Relaxed structures from a DFT study of Sc on Ga's site next to interstitial F in GaN (P63mc)

They can include metastable forms and reference structures, such as a clean host or a free molecule. Learned potentials proposed many of the starting structures, and made any amorphous part.

A periodic cell (FGa77N78Sc, charge -1), relaxed in HSE06:
157
Lattice="11.1438 -2.7574 5.1846 -1.592 -8.2721 10.3692 6.3679 -5.5148 -10.3692" pbc="T T T"
N 7.974 -6.424 -8.439
Ga 6.383 -7.347 -7.8
N 6.437 -7.317 -5.884
N 9.571 -7.353 -5.824
N 12.734 -7.354 -5.827
N 4.79 -4.57 -5.822
Ga 6.383 -9.191 -5.181
Ga 4.788 -6.425 -5.18
Ga 7.977 -6.425 -5.198
Ga 11.147 -6.433 -5.182
N 12.718 -9.177 -3.264
N 15.934 -9.183 -3.261
N 6.454 -9.241 -3.165
N 9.571 -9.194 -3.227
N 7.96 -6.435 -3.236
N 11.138 -6.43 -3.229
N 4.777 -6.336 -3.165
N 3.175 -3.659 -3.231
N 6.375 -3.659 -3.227
Ga 4.778 -10.099 -2.583
Ga 8.002 -10.135 -2.561
Ga 11.154 -10.112 -2.595
Ga 14.322 -10.068 -2.634
Ga 6.356 -7.361 -2.601
Ga 9.545 -7.357 -2.595
Ga 12.727 -7.352 -2.59
Ga 15.923 -7.359 -2.584
Ga 7.952 -4.601 -2.595
Ga 4.775 -4.548 -2.561
N 14.275 -9.949 -0.737
N 6.356 -12.864 -0.647
N 4.778 -10.115 -0.619
N 7.971 -10.121 -0.607
N 11.132 -10.114 -0.638
N 6.363 -7.355 -0.632
N 9.544 -7.354 -0.637
N 3.178 -7.348 -0.618
N 12.711 -7.313 -0.639
N 4.767 -4.583 -0.609
N 7.952 -4.602 -0.638
N 11.133 -4.588 -0.636
N 3.178 -1.839 -0.645
Ga 7.944 -11.956 0.007
Ga 11.108 -11.961 -0.001
Ga 4.769 -11.949 0.001
Sc 14.349 -11.937 -0.04
Ga 6.369 -9.194 -0.004
Ga 9.552 -9.192 0.009
Ga 12.714 -9.152 -0.018
Ga 4.771 -6.433 -0.004
Ga 7.951 -6.44 -0.003
Ga 11.126 -6.421 0.001
Ga 14.332 -6.439 -0.001
Ga 3.174 -3.672 0.005
Ga 6.362 -3.685 0.01
Ga 9.539 -3.678 -0.002
Ga 1.593 -0.913 -0.014
F 15.899 -11.044 0.758
N 3.179 -9.196 1.95
N 12.734 -9.19 1.945
N 9.547 -14.71 1.952
N 7.948 -11.951 1.958
N 11.114 -11.957 1.957
N 4.773 -11.95 1.953
N 6.367 -9.19 1.955
N 9.554 -9.19 1.961
N 1.587 -6.434 1.955
N 4.773 -6.438 1.955
N 7.958 -6.436 1.954
N 11.138 -6.432 1.955
N 3.179 -3.675 1.955
N 6.364 -3.687 1.961
N 9.546 -3.676 1.952
N 14.237 -11.999 2.102
Ga 6.36 -12.869 2.594
Ga 9.533 -12.872 2.596
Ga 12.681 -12.898 2.642
Ga 4.773 -10.11 2.585
Ga 7.957 -10.112 2.585
Ga 11.151 -10.118 2.585
Ga 14.338 -10.112 2.603
Ga 3.179 -7.358 2.586
Ga 6.366 -7.353 2.59
Ga 9.55 -7.352 2.593
Ga 12.738 -7.354 2.583
Ga 1.589 -4.594 2.598
Ga 4.767 -4.601 2.587
Ga 7.959 -4.599 2.593
Ga 11.142 -4.592 2.583
Ga 3.18 -1.838 2.592
Ga 6.357 -1.849 2.592
N 14.323 -15.62 4.537
N 6.375 -12.853 4.546
N 1.599 -10.118 4.544
N 4.781 -10.103 4.54
N 7.96 -10.11 4.535
N 11.149 -10.118 4.54
N 3.187 -7.359 4.54
N 6.372 -7.35 4.546
N 9.551 -7.353 4.546
N 12.736 -7.355 4.537
N 1.625 -4.603 4.545
N 4.779 -4.6 4.536
N 7.962 -4.598 4.546
N 11.146 -4.593 4.531
N 9.545 -12.867 4.55
N 12.705 -12.888 4.593
Ga 12.73 -14.721 5.2
Ga 11.131 -11.95 5.2
Ga 14.316 -11.955 5.169
Ga 4.78 -11.94 5.188
Ga 7.958 -11.943 5.186
Ga 3.187 -9.194 5.18
Ga 6.371 -9.191 5.174
Ga 9.555 -9.202 5.163
Ga 12.733 -9.19 5.186
Ga 1.596 -6.435 5.182
Ga 4.772 -6.434 5.175
Ga 7.961 -6.434 5.193
Ga 11.149 -6.431 5.167
Ga 3.193 -3.678 5.188
Ga 6.36 -3.676 5.167
Ga 9.557 -3.671 5.168
N 12.734 -14.718 7.149
N 7.954 -11.952 7.139
N 11.138 -11.956 7.149
N 3.188 -9.195 7.135
N 6.371 -9.197 7.123
N 9.553 -9.223 7.103
N 1.602 -6.449 7.138
N 4.768 -6.432 7.125
N 11.158 -6.43 7.108
N 7.961 -6.434 7.155
Ga 9.583 -7.385 7.734
Ga 9.544 -12.868 7.781
Ga 12.736 -12.875 7.775
Ga 1.587 -10.102 7.772
Ga 4.782 -10.106 7.778
Ga 7.959 -10.112 7.771
Ga 11.144 -10.117 7.778
Ga 3.185 -7.361 7.775
Ga 6.346 -7.364 7.762
Ga -0.004 -7.345 7.767
N 9.664 -7.482 9.63
N 4.757 -10.134 9.731
N 7.947 -10.12 9.727
N 11.169 -10.148 9.728
N 3.151 -7.362 9.729
N 6.253 -7.416 9.691
Ga 9.575 -9.233 10.348
Ga 11.152 -11.967 10.366
Ga 3.177 -9.197 10.367
Ga 6.34 -9.21 10.367
N 11.14 -11.945 12.319
N 6.347 -9.21 12.323
N 9.548 -9.192 12.311
Ga 7.955 -10.102 12.951

A periodic cell (FGa77N78Sc, net moment 1 μB), relaxed in HSE06:
157
Lattice="11.1438 -2.7574 5.1846 -1.592 -8.2721 10.3692 6.3679 -5.5148 -10.3692" pbc="T T T"
N 7.962 -6.417 -8.433
Ga 6.371 -7.335 -7.789
N 9.546 -7.353 -5.83
N 12.71 -7.355 -5.828
N 6.372 -7.335 -5.838
N 4.752 -4.612 -5.778
Ga 6.395 -9.172 -5.221
Ga 4.776 -6.449 -5.168
Ga 7.965 -6.439 -5.165
Ga 11.131 -6.435 -5.184
N 6.412 -9.159 -3.283
N 9.558 -9.188 -3.236
N 12.732 -9.191 -3.236
N 15.904 -9.208 -3.242
N 4.78 -6.446 -3.221
N 7.966 -6.43 -3.219
N 11.132 -6.434 -3.233
N 3.187 -3.69 -3.223
N 6.369 -3.678 -3.23
Ga 4.772 -9.963 -2.709
Ga 7.968 -10.108 -2.598
Ga 11.143 -10.11 -2.593
Ga 14.315 -10.122 -2.601
Ga 9.549 -7.355 -2.585
Ga 12.71 -7.355 -2.593
Ga 6.383 -7.343 -2.575
Ga 4.785 -4.603 -2.593
Ga 7.966 -4.589 -2.596
Ga 15.806 -7.417 -2.546
N 4.742 -9.856 -0.813
N 14.326 -10.098 -0.653
N 11.146 -4.605 -0.652
Sc 4.855 -11.905 -0.637
N 7.959 -10.115 -0.648
N 11.147 -10.106 -0.64
N 9.554 -7.355 -0.634
N 3.158 -7.301 -0.639
N 6.391 -7.329 -0.63
N 12.733 -7.349 -0.641
N 4.792 -4.604 -0.641
N 7.97 -4.587 -0.642
N 3.217 -1.883 -0.64
Ga 7.967 -11.969 0.013
Ga 11.155 -11.943 0.004
Ga 14.313 -11.933 -0.038
Ga 6.358 -9.181 0.014
Ga 9.545 -9.197 -0.004
Ga 12.732 -9.185 -0.002
Ga 4.786 -6.436 -0.005
Ga 7.969 -6.423 0.004
Ga 11.141 -6.439 0.001
Ga 14.317 -6.432 0.016
Ga 3.201 -3.699 -0.004
Ga 6.375 -3.677 -0.004
Ga 9.56 -3.684 -0.016
Ga 1.629 -0.959 -0.025
F 5.932 -11.285 0.841
N 14.287 -11.909 1.896
N 3.202 -9.196 1.936
N 3.189 -3.673 1.948
N 9.554 -3.696 1.934
N 9.553 -14.707 1.951
N 8.014 -11.973 1.991
N 11.157 -11.943 1.958
N 9.549 -9.193 1.953
N 12.726 -9.179 1.95
N 6.375 -9.134 1.991
N 1.59 -6.432 1.959
N 4.78 -6.424 1.952
N 7.97 -6.425 1.957
N 11.14 -6.438 1.953
N 6.373 -3.676 1.952
N 4.705 -11.988 2.481
Ga 9.584 -12.874 2.611
Ga 12.74 -12.858 2.587
Ga 7.956 -10.113 2.593
Ga 11.14 -10.106 2.592
Ga 14.313 -10.088 2.595
Ga 3.193 -7.351 2.578
Ga 9.55 -7.358 2.593
Ga 6.378 -7.323 2.61
Ga 12.731 -7.349 2.597
Ga 1.599 -4.587 2.576
Ga 4.777 -4.591 2.589
Ga 7.958 -4.602 2.593
Ga 11.149 -4.604 2.582
Ga 3.184 -1.835 2.584
Ga 6.354 -1.841 2.589
Ga 6.426 -12.881 2.656
Ga 4.794 -10.053 2.657
N 14.224 -15.679 4.509
N 12.737 -12.864 4.543
N 1.613 -10.118 4.532
N 11.14 -10.107 4.549
N 3.195 -7.355 4.529
N 9.553 -7.354 4.549
N 1.605 -4.586 4.521
N 4.776 -4.595 4.542
N 7.949 -4.613 4.545
N 11.143 -4.594 4.538
N 6.402 -12.876 4.609
N 9.567 -12.868 4.567
N 4.783 -10.078 4.61
N 7.963 -10.108 4.556
N 6.372 -7.345 4.564
N 12.729 -7.34 4.55
Ga 1.619 -6.42 5.148
Ga 12.704 -14.708 5.177
Ga 4.781 -11.947 5.178
Ga 7.981 -11.939 5.208
Ga 11.151 -11.942 5.191
Ga 14.315 -11.899 5.159
Ga 3.182 -9.179 5.203
Ga 6.383 -9.181 5.209
Ga 9.552 -9.19 5.189
Ga 12.719 -9.171 5.188
Ga 4.779 -6.431 5.184
Ga 7.963 -6.44 5.192
Ga 11.139 -6.429 5.184
Ga 3.191 -3.672 5.179
Ga 6.365 -3.677 5.179
Ga 9.536 -3.694 5.176
N 12.707 -14.711 7.13
N 11.157 -11.945 7.148
N 9.56 -9.187 7.148
N 1.642 -6.416 7.085
N 4.785 -6.431 7.134
N 7.967 -6.443 7.147
N 11.144 -6.424 7.141
N 7.973 -11.934 7.161
N 3.181 -9.186 7.152
N 6.381 -9.193 7.161
Ga 0.125 -7.435 7.658
Ga 9.558 -12.871 7.77
Ga 12.755 -12.871 7.766
Ga 1.606 -10.131 7.783
Ga 4.778 -10.113 7.773
Ga 7.974 -10.101 7.799
Ga 11.146 -10.107 7.787
Ga 6.368 -7.353 7.773
Ga 9.561 -7.354 7.786
Ga 3.203 -7.347 7.79
N 0.204 -7.514 9.554
N 4.784 -10.114 9.726
N 3.222 -7.351 9.736
N 6.37 -7.351 9.718
N 7.979 -10.098 9.765
N 11.145 -10.107 9.755
N 9.561 -7.354 9.754
Ga 11.153 -11.976 10.327
Ga 3.192 -9.189 10.363
Ga 6.361 -9.183 10.353
Ga 9.563 -9.185 10.413
N 11.156 -12.012 12.262
N 6.346 -9.179 12.304
N 9.568 -9.183 12.457
Ga 7.881 -10.153 12.913

A periodic cell (FGa77N78Sc, charge +1), relaxed in HSE06:
157
Lattice="11.1438 -2.7574 5.1846 -1.592 -8.2721 10.3692 6.3679 -5.5148 -10.3692" pbc="T T T"
N 7.968 -6.432 -8.419
Ga 6.381 -7.35 -7.786
N 6.36 -7.363 -5.827
N 9.554 -7.348 -5.827
N 12.738 -7.339 -5.838
N 4.793 -4.578 -5.813
Ga 6.389 -9.211 -5.197
Ga 9.565 -9.182 -5.184
Ga 4.778 -6.415 -5.193
Ga 7.957 -6.441 -5.184
Ga 11.141 -6.428 -5.189
N 12.693 -9.152 -3.277
N 15.965 -9.156 -3.278
N 6.351 -9.202 -3.226
N 9.547 -9.184 -3.23
N 4.764 -6.449 -3.23
N 7.947 -6.443 -3.229
N 11.13 -6.423 -3.235
N 3.187 -3.683 -3.232
N 6.366 -3.693 -3.23
Ga 14.328 -9.935 -2.71
Ga 7.969 -10.107 -2.591
Ga 11.134 -10.103 -2.601
Ga 6.362 -7.36 -2.583
Ga 9.544 -7.348 -2.59
Ga 12.713 -7.327 -2.584
Ga 15.935 -7.336 -2.573
Ga 4.779 -4.597 -2.591
Ga 7.958 -4.605 -2.59
Ga 4.901 -10.182 -2.425
Sc 14.333 -11.952 -0.91
N 14.325 -9.928 -0.764
N 6.357 -12.871 -0.641
N 7.963 -10.106 -0.633
N 11.15 -10.113 -0.645
N 6.368 -7.355 -0.627
N 9.548 -7.353 -0.636
N 3.185 -7.337 -0.557
N 12.714 -7.323 -0.635
N 4.778 -4.61 -0.636
N 7.963 -4.598 -0.636
N 11.134 -4.587 -0.631
N 3.183 -1.845 -0.644
N 4.811 -10.124 -0.521
Ga 4.781 -11.974 0.045
Ga 11.111 -11.96 -0.02
Ga 7.942 -11.948 -0.002
Ga 9.558 -9.189 -0.001
Ga 12.732 -9.163 -0.017
Ga 4.793 -6.43 0.039
Ga 7.962 -6.432 0.006
Ga 11.128 -6.421 0.004
Ga 14.33 -6.437 -0.002
Ga 3.19 -3.681 -0.008
Ga 6.367 -3.691 0
Ga 1.601 -0.921 -0.005
Ga 3.188 -9.195 0.05
Ga 6.399 -9.176 0.052
F 14.571 -12.055 1.04
N 9.554 -14.703 1.945
N 11.147 -11.955 1.942
N 7.956 -11.949 1.949
N 12.746 -9.197 1.943
N 3.2 -3.674 1.944
N 4.787 -11.95 1.981
N 3.184 -9.195 1.983
N 6.383 -9.178 1.993
N 9.563 -9.192 1.957
N 1.585 -6.43 1.973
N 4.787 -6.436 1.984
N 7.965 -6.43 1.965
N 11.136 -6.432 1.959
N 6.379 -3.679 1.957
N 9.549 -3.661 1.957
N 14.327 -11.95 2.468
Ga 6.376 -12.873 2.604
Ga 9.538 -12.868 2.587
Ga 4.784 -10.108 2.6
Ga 7.971 -10.118 2.589
Ga 11.154 -10.116 2.584
Ga 3.182 -7.353 2.599
Ga 9.55 -7.353 2.6
Ga 6.382 -7.342 2.622
Ga 12.733 -7.344 2.579
Ga 1.625 -4.589 2.599
Ga 4.782 -4.589 2.586
Ga 7.968 -4.595 2.599
Ga 11.145 -4.588 2.576
Ga 3.19 -1.837 2.587
Ga 6.362 -1.841 2.579
Ga 12.625 -12.927 2.695
Ga 14.324 -9.987 2.708
N 14.329 -15.606 4.539
N 9.555 -12.864 4.542
N 4.776 -10.111 4.546
N 7.965 -10.126 4.532
N 11.162 -10.122 4.535
N 3.179 -7.359 4.544
N 12.747 -7.363 4.529
N 1.628 -4.593 4.549
N 4.778 -4.587 4.531
N 11.155 -4.587 4.522
N 6.372 -12.875 4.553
N 12.723 -12.877 4.616
N 1.598 -10.119 4.554
N 9.552 -7.353 4.57
N 6.378 -7.346 4.585
N 7.967 -4.597 4.57
Ga 9.558 -9.22 5.144
Ga 11.171 -6.42 5.139
Ga 6.354 -3.66 5.148
Ga 9.576 -3.661 5.146
Ga 12.734 -14.723 5.214
Ga 7.96 -11.959 5.187
Ga 4.786 -11.945 5.187
Ga 11.13 -11.947 5.215
Ga 3.185 -9.194 5.184
Ga 6.373 -9.214 5.152
Ga 12.722 -9.181 5.215
Ga 1.591 -6.434 5.18
Ga 4.755 -6.421 5.151
Ga 7.966 -6.43 5.215
N 7.954 -11.956 7.14
N 9.563 -9.255 7.084
N 3.183 -9.194 7.139
N 6.357 -9.246 7.096
N 1.572 -6.428 7.136
N 4.718 -6.413 7.094
N 11.205 -6.412 7.08
N 12.737 -14.719 7.159
N 11.143 -11.963 7.157
N 7.961 -6.433 7.253
Ga 9.712 -7.444 7.641
Ga 6.215 -7.437 7.659
Ga 9.542 -12.866 7.787
Ga 12.736 -12.877 7.791
Ga 1.591 -10.116 7.774
Ga 4.76 -10.138 7.777
Ga 7.96 -10.121 7.768
Ga 11.155 -10.135 7.792
Ga -0.004 -7.365 7.773
Ga 3.149 -7.355 7.773
N 9.734 -7.457 9.566
N 6.207 -7.437 9.608
N 4.76 -10.139 9.728
N 7.96 -10.095 9.726
N 11.158 -10.14 9.738
N 3.147 -7.354 9.724
Ga 6.343 -9.204 10.349
Ga 11.15 -11.964 10.369
Ga 7.955 -11.938 10.368
Ga 3.179 -9.195 10.359
Ga 9.577 -9.198 10.354
N 11.146 -11.952 12.319
N 6.366 -9.176 12.311
N 9.55 -9.169 12.323
Ga 7.958 -10.094 12.956

A periodic cell (FGa77N78Sc, net moment 1 μB), relaxed in HSE06:
157
Lattice="11.1438 -2.7574 5.1846 -1.592 -8.2721 10.3692 6.3679 -5.5148 -10.3692" pbc="T T T"
N 7.968 -6.431 -8.42
Ga 6.381 -7.349 -7.787
N 6.359 -7.363 -5.828
N 9.552 -7.348 -5.828
N 12.736 -7.338 -5.838
N 4.791 -4.577 -5.814
Ga 6.388 -9.21 -5.198
Ga 9.563 -9.181 -5.185
Ga 4.778 -6.414 -5.194
Ga 7.956 -6.441 -5.185
Ga 11.14 -6.427 -5.189
N 12.692 -9.15 -3.278
N 15.965 -9.154 -3.278
N 6.35 -9.2 -3.227
N 9.546 -9.182 -3.231
N 4.764 -6.447 -3.232
N 7.947 -6.442 -3.23
N 11.129 -6.421 -3.235
N 3.186 -3.682 -3.233
N 6.365 -3.693 -3.231
Ga 14.327 -9.935 -2.711
Ga 7.968 -10.106 -2.591
Ga 11.133 -10.102 -2.601
Ga 6.362 -7.359 -2.584
Ga 9.544 -7.347 -2.591
Ga 12.712 -7.325 -2.585
Ga 15.935 -7.335 -2.574
Ga 4.778 -4.596 -2.592
Ga 7.957 -4.604 -2.591
Ga 4.902 -10.181 -2.424
Sc 14.332 -11.951 -0.91
N 14.324 -9.929 -0.762
N 6.356 -12.87 -0.641
N 7.961 -10.106 -0.634
N 11.148 -10.112 -0.646
N 6.366 -7.355 -0.628
N 9.546 -7.352 -0.637
N 3.184 -7.339 -0.561
N 12.713 -7.323 -0.635
N 4.776 -4.61 -0.637
N 7.961 -4.597 -0.637
N 11.133 -4.587 -0.631
N 3.182 -1.845 -0.645
N 4.809 -10.123 -0.519
Ga 4.78 -11.974 0.045
Ga 11.11 -11.959 -0.02
Ga 7.942 -11.947 -0.003
Ga 9.557 -9.188 -0.001
Ga 12.73 -9.162 -0.018
Ga 4.792 -6.43 0.037
Ga 7.961 -6.431 0.005
Ga 11.127 -6.42 0.003
Ga 14.328 -6.436 -0.002
Ga 3.189 -3.68 -0.009
Ga 6.366 -3.69 0
Ga 1.6 -0.921 -0.005
Ga 3.186 -9.195 0.05
Ga 6.398 -9.175 0.052
F 14.57 -12.078 1.04
N 9.553 -14.702 1.945
N 11.146 -11.953 1.942
N 7.956 -11.948 1.949
N 12.745 -9.195 1.942
N 3.2 -3.672 1.943
N 4.787 -11.948 1.981
N 3.183 -9.193 1.983
N 6.382 -9.176 1.992
N 9.562 -9.19 1.957
N 1.585 -6.429 1.972
N 4.786 -6.435 1.982
N 7.964 -6.429 1.963
N 11.136 -6.431 1.958
N 6.378 -3.677 1.956
N 9.549 -3.66 1.956
N 14.326 -11.949 2.468
Ga 6.375 -12.872 2.604
Ga 9.538 -12.867 2.586
Ga 4.784 -10.107 2.6
Ga 7.97 -10.116 2.589
Ga 11.153 -10.114 2.583
Ga 3.182 -7.352 2.599
Ga 9.549 -7.351 2.599
Ga 6.382 -7.341 2.621
Ga 12.732 -7.344 2.579
Ga 1.625 -4.588 2.597
Ga 4.782 -4.588 2.585
Ga 7.967 -4.594 2.599
Ga 11.144 -4.587 2.576
Ga 3.189 -1.837 2.587
Ga 6.362 -1.84 2.579
Ga 12.623 -12.926 2.696
Ga 14.323 -9.986 2.704
N 14.328 -15.606 4.538
N 9.554 -12.863 4.541
N 4.774 -10.111 4.545
N 7.963 -10.126 4.532
N 11.16 -10.122 4.534
N 3.178 -7.358 4.543
N 12.746 -7.363 4.528
N 1.627 -4.593 4.548
N 4.777 -4.586 4.53
N 11.154 -4.587 4.522
N 6.37 -12.874 4.553
N 12.722 -12.877 4.616
N 1.596 -10.118 4.553
N 9.55 -7.352 4.57
N 6.377 -7.345 4.584
N 7.965 -4.596 4.569
Ga 9.557 -9.219 5.143
Ga 11.17 -6.42 5.139
Ga 6.354 -3.659 5.148
Ga 9.575 -3.66 5.146
Ga 12.733 -14.723 5.214
Ga 7.959 -11.958 5.187
Ga 4.785 -11.944 5.187
Ga 11.129 -11.946 5.214
Ga 3.184 -9.194 5.184
Ga 6.371 -9.213 5.152
Ga 12.721 -9.181 5.213
Ga 1.59 -6.433 5.179
Ga 4.754 -6.42 5.151
Ga 7.965 -6.43 5.216
N 7.953 -11.954 7.139
N 9.564 -9.254 7.083
N 3.183 -9.192 7.138
N 6.356 -9.245 7.095
N 1.571 -6.427 7.135
N 4.717 -6.412 7.093
N 11.206 -6.411 7.079
N 12.737 -14.717 7.158
N 11.143 -11.962 7.156
N 7.96 -6.432 7.254
Ga 9.711 -7.442 7.64
Ga 6.215 -7.436 7.658
Ga 9.541 -12.865 7.787
Ga 12.735 -12.876 7.791
Ga 1.591 -10.115 7.773
Ga 4.759 -10.137 7.776
Ga 7.959 -10.12 7.768
Ga 11.154 -10.135 7.791
Ga -0.005 -7.364 7.773
Ga 3.148 -7.354 7.772
N 9.733 -7.456 9.564
N 6.206 -7.436 9.607
N 4.758 -10.138 9.728
N 7.959 -10.094 9.725
N 11.157 -10.139 9.737
N 3.146 -7.354 9.723
Ga 6.342 -9.203 10.349
Ga 11.149 -11.963 10.369
Ga 7.954 -11.937 10.368
Ga 3.178 -9.194 10.358
Ga 9.576 -9.197 10.354
N 11.146 -11.95 12.319
N 6.366 -9.174 12.31
N 9.549 -9.168 12.322
Ga 7.958 -10.093 12.955

A periodic cell (FGa77N78Sc, charge +1), relaxed in HSE06:
157
Lattice="11.1438 -2.7574 5.1846 -1.592 -8.2721 10.3692 6.3679 -5.5148 -10.3692" pbc="T T T"
N 7.964 -6.406 -8.417
Ga 6.372 -7.331 -7.784
N 9.547 -7.351 -5.827
N 6.375 -7.329 -5.831
N 12.705 -7.349 -5.831
N 4.769 -4.599 -5.755
Ga 6.398 -9.17 -5.224
Ga 4.78 -6.445 -5.156
Ga 11.132 -6.428 -5.188
Ga 7.97 -6.454 -5.141
N 6.419 -9.151 -3.279
N 9.566 -9.184 -3.235
N 12.743 -9.183 -3.24
N 15.923 -9.171 -3.244
N 4.783 -6.441 -3.212
N 7.977 -6.429 -3.204
N 11.146 -6.429 -3.237
N 3.189 -3.685 -3.214
N 6.373 -3.675 -3.203
Ga 4.782 -9.93 -2.712
Ga 7.979 -10.102 -2.603
Ga 11.155 -10.104 -2.598
Ga 14.328 -10.108 -2.607
Ga 9.565 -7.353 -2.582
Ga 6.389 -7.331 -2.574
Ga 12.728 -7.348 -2.599
Ga 4.782 -4.6 -2.579
Ga 7.974 -4.588 -2.586
Ga 15.814 -7.406 -2.491
Sc 4.786 -11.946 -0.912
N 4.779 -9.922 -0.766
N 14.335 -10.091 -0.654
N 11.154 -4.606 -0.653
N 7.958 -10.115 -0.644
N 11.151 -10.1 -0.644
N 9.561 -7.354 -0.632
N 3.168 -7.318 -0.636
N 6.39 -7.33 -0.629
N 12.745 -7.344 -0.644
N 4.787 -4.599 -0.632
N 7.966 -4.591 -0.64
N 3.204 -1.862 -0.632
Ga 7.987 -11.963 -0.014
Ga 11.162 -11.934 -0.001
Ga 14.32 -11.926 -0.038
Ga 3.186 -9.157 -0.019
Ga 6.376 -9.167 -0.009
Ga 9.554 -9.193 -0.001
Ga 12.739 -9.18 -0.005
Ga 4.784 -6.432 -0.003
Ga 7.976 -6.424 0.002
Ga 11.15 -6.438 0.001
Ga 14.32 -6.426 0.029
Ga 3.196 -3.687 -0.001
Ga 6.375 -3.674 -0.002
Ga 9.562 -3.693 -0.033
Ga 1.623 -0.921 -0.016
F 5.024 -12.046 1.038
N 9.538 -14.695 1.95
N 14.29 -11.904 1.906
N 3.2 -9.191 1.942
N 12.727 -9.175 1.949
N 3.192 -3.675 1.949
N 9.547 -3.726 1.91
N 7.948 -11.954 1.957
N 11.145 -11.936 1.953
N 6.361 -9.201 1.953
N 9.544 -9.195 1.954
N 1.59 -6.427 1.958
N 4.784 -6.435 1.951
N 7.963 -6.445 1.953
N 11.144 -6.436 1.954
N 6.373 -3.673 1.953
N 4.781 -11.944 2.466
Ga 9.566 -12.859 2.593
Ga 12.732 -12.855 2.583
Ga 7.96 -10.112 2.601
Ga 11.142 -10.1 2.593
Ga 14.311 -10.079 2.599
Ga 9.555 -7.357 2.593
Ga 3.187 -7.339 2.578
Ga 6.377 -7.349 2.592
Ga 12.732 -7.346 2.602
Ga 1.599 -4.582 2.575
Ga 4.781 -4.596 2.588
Ga 7.949 -4.617 2.591
Ga 11.149 -4.601 2.582
Ga 3.186 -1.845 2.587
Ga 6.339 -1.835 2.587
Ga 4.777 -9.982 2.708
Ga 6.498 -12.934 2.758
N 14.173 -15.704 4.422
N 12.748 -12.865 4.539
N 1.615 -10.116 4.534
N 11.145 -10.104 4.547
N 3.201 -7.357 4.527
N 6.375 -7.362 4.547
N 9.56 -7.35 4.548
N 1.609 -4.581 4.521
N 4.781 -4.597 4.539
N 7.949 -4.619 4.543
N 11.15 -4.575 4.54
N 9.56 -12.858 4.55
N 4.783 -10.089 4.627
N 7.965 -10.107 4.557
N 12.732 -7.339 4.553
N 6.408 -12.876 4.662
Ga 1.625 -6.415 5.138
Ga 12.709 -14.712 5.164
Ga 4.785 -11.947 5.233
Ga 7.997 -11.928 5.236
Ga 11.156 -11.941 5.182
Ga 3.176 -9.175 5.214
Ga 6.391 -9.182 5.223
Ga 9.56 -9.184 5.189
Ga 12.725 -9.173 5.187
Ga 4.787 -6.432 5.175
Ga 7.965 -6.443 5.184
Ga 11.144 -6.418 5.182
Ga 3.198 -3.673 5.179
Ga 6.368 -3.674 5.173
Ga 9.532 -3.683 5.164
N 12.744 -14.707 7.126
N 11.161 -11.944 7.141
N 9.563 -9.182 7.148
N 1.659 -6.407 7.079
N 4.798 -6.425 7.127
N 7.977 -6.431 7.14
N 11.147 -6.413 7.14
N 7.98 -11.93 7.176
N 3.183 -9.182 7.157
N 6.384 -9.188 7.168
Ga 0.166 -7.438 7.64
Ga 9.569 -12.87 7.772
Ga 12.752 -12.868 7.767
Ga 1.608 -10.13 7.791
Ga 4.78 -10.105 7.782
Ga 7.98 -10.094 7.805
Ga 11.148 -10.105 7.783
Ga 3.222 -7.341 7.782
Ga 6.38 -7.341 7.77
Ga 9.565 -7.347 7.782
N 0.187 -7.451 9.564
N 4.777 -10.11 9.727
N 3.225 -7.344 9.732
N 6.376 -7.338 9.714
N 7.976 -10.098 9.768
N 11.149 -10.105 9.753
N 9.564 -7.348 9.753
Ga 11.155 -11.972 10.327
Ga 6.353 -9.172 10.334
Ga 3.189 -9.186 10.363
Ga 9.564 -9.182 10.398
N 11.161 -12.006 12.267
N 6.316 -9.165 12.278
N 9.558 -9.185 12.436
Ga 7.813 -10.189 12.843
